DFT results

When orthorhombic CrFeP₂ (space group Pmn2₁, no. 31) is calculated with r2SCAN, the ρλ product along the least favorable axis is 45.9 ×10⁻¹⁶ Ω m² and the spin polarization P of the electric current is 33 %.

We ran r2SCAN on hexagonal GeNi₂Ti (space group P6₃/mmc, no. 194) and found that its ρλ product along the least favorable axis is 22.3 ×10⁻¹⁶ Ω m².

When rhombohedral NTi₂ (space group R3̄m, no. 166) is calculated with r2SCAN, the ρλ product along the least favorable axis is 41.0 ×10⁻¹⁶ Ω m².

When hexagonal Hf₂In (space group P6₃/mmc, no. 194) is calculated with r2SCAN, the ρλ product along the least favorable axis is 18.6 ×10⁻¹⁶ Ω m².

When MoAlB4 (space group Immm) is calculated with r2SCAN, the ρλ product along the least favorable axis is 14.9 ×10⁻¹⁶ Ω m².

We ran r2SCAN+rVV10 on CaLa2MgO (space group P4/mmm) and found that its ρλ product along the least favorable axis is 24.3 ×10⁻¹⁶ Ω m².

We ran r2SCAN on hexagonal BGe₂Ru₃Zr₃ (space group P6̄2m, no. 189) and found that its ρλ product along the least favorable axis is 120 ×10⁻¹⁶ Ω m².

When tetragonal In₃La₁₂Mg (space group P4/mmm, no. 123) is calculated with r2SCAN, the ρλ product along the least favorable axis is 25.3 ×10⁻¹⁶ Ω m² and the spin polarization P of the electric current is -2 %.